Simulation summary

Calculations on monoclinic Ca4Si2Se7S in Pm, monoclinic with r2SCAN yield a shortest Se–neighbor distance in the first coordination shell of 2.265 Å and a first-shell Se bond distance (max.) of 2.286 Å.